Computed values

At the PBEsol level, wurtzite ZnO with Ti on 4.17% of the cation sites and compensating vacancies on 4.17% of the cation sites (stress-free, one quasi-random Zn44Ti2O48 cell, single domain) (remark: not checked against measurements) shows an e33 piezoelectric coefficient of 1.25 C m⁻², an e31 piezoelectric coefficient of -0.61 C m⁻², an e15 piezoelectric coefficient of -0.44 C m⁻² and a piezoelectric stress constant e<sub>31</sub>,f of a clamped thin film of -1.24 C m⁻².
At the LDA level, O-deficient orthorhombic Pca2_1 ZrO<sub>2</sub> with uncompensated vacancies on 3.12% of the O sites (Zr<sub>32</sub>O<sub>62</sub> supercell, +2% biaxial strain in the (001) film plane, monodomain, long axis in direction 1 and fluorite-referenced polarization in direction 3) (remark: not checked against measurements) shows an e33 piezoelectric coefficient of -2.73 C m⁻², an e31 piezoelectric coefficient of -1.90 C m⁻², an e32 piezoelectric coefficient of -1.84 C m⁻², an e15 piezoelectric coefficient of -0.39 C m⁻² and an e24 piezoelectric coefficient of 0.60 C m⁻².
According to LDA, Mg-doped polar orthorhombic ZrO<sub>2</sub> (Pca2₁) with Mg on 3.12% of cation sites and charge-compensating vacancies on 1.56% of O sites (single-domain (111) epitaxial film at +1% in-plane biaxial strain, single Zr<sub>31</sub>MgO<sub>63</sub> SQS, 1 ∥ long axis, 3 ∥ polarization defined relative to the fluorite phase) (remark: not checked against measurements) has an e33 piezoelectric coefficient of -1.44 C m⁻², an e31 piezoelectric coefficient of -1.10 C m⁻², an e32 piezoelectric coefficient of -1.64 C m⁻², an e15 piezoelectric coefficient of -0.18 C m⁻² and an e24 piezoelectric coefficient of 0.81 C m⁻².
At the r²SCAN level, polar orthorhombic (Pca21) HfO2 with Al on 3.12% of the cation sites and Ta on 3.12% of the cation sites (stress-free, one quasi-random Hf30AlTaO64 cell, single domain, axis 1 the long one and 3 along the polarization as counted from fluorite) (remark: not checked against measurements) shows an e33 piezoelectric coefficient of -1.40 C m⁻², an e31 piezoelectric coefficient of -2.32 C m⁻², an e32 piezoelectric coefficient of -1.59 C m⁻², an e15 piezoelectric coefficient of -0.40 C m⁻² and an e24 piezoelectric coefficient of 0.65 C m⁻².
At the r²SCAN level, wurtzite AlN with Lu on 50% of the cation sites (stress-free, one quasi-random Al24Lu24N48 cell, single domain) (remark: not checked against measurements) shows an e33 piezoelectric coefficient of 2.62 C m⁻², an e31 piezoelectric coefficient of -0.65 C m⁻², an e15 piezoelectric coefficient of -0.13 C m⁻² and a piezoelectric stress constant e<sub>31</sub>,f of a clamped thin film of -2.56 C m⁻².
According to LDA, polar o-Hf<sub>0.5</sub>Zr<sub>0.5</sub>O<sub>2</sub> co-doped on the cation sublattice with Y (6.25%) and Ta (6.25%) (single-domain (001) epitaxial film at +2% in-plane biaxial strain, single Hf<sub>14</sub>Zr<sub>14</sub>Y<sub>2</sub>Ta<sub>2</sub>O<sub>64</sub> SQS, 1 ∥ long axis, 3 ∥ polarization defined relative to the fluorite phase) (remark: not checked against measurements) has an e33 piezoelectric coefficient of -2.21 C m⁻², an e31 piezoelectric coefficient of -2.36 C m⁻², an e32 piezoelectric coefficient of -1.77 C m⁻², an e15 piezoelectric coefficient of -0.45 C m⁻² and an e24 piezoelectric coefficient of 0.59 C m⁻².
According to HSE06, polar o-HfO<sub>2</sub> co-doped on the cation sublattice with Y (3.12%) and Nb (3.12%) (zero stress, single Hf<sub>30</sub>YNbO<sub>64</sub> SQS, single domain, axis 1 ∥ long axis, axis 3 ∥ P (fluorite reference)) (remark: not checked against measurements) has an e33 piezoelectric coefficient of -1.33 C m⁻², an e31 piezoelectric coefficient of -2.05 C m⁻², an e32 piezoelectric coefficient of -1.47 C m⁻², an e15 piezoelectric coefficient of -0.33 C m⁻² and an e24 piezoelectric coefficient of 0.57 C m⁻².
According to LDA, O-deficient orthorhombic Pca2_1 HfO<sub>2</sub> with uncompensated vacancies on 1.56% of the O sites (Hf<sub>32</sub>O<sub>63</sub> supercell, -2% biaxial strain in the (111) film plane, monodomain, long axis in direction 1 and fluorite-referenced polarization in direction 3) (remark: not checked against measurements) has an e33 piezoelectric coefficient of -2.03 C m⁻², an e31 piezoelectric coefficient of -0.98 C m⁻², an e32 piezoelectric coefficient of -1.47 C m⁻², an e15 piezoelectric coefficient of -0.07 C m⁻² and an e24 piezoelectric coefficient of 0.76 C m⁻².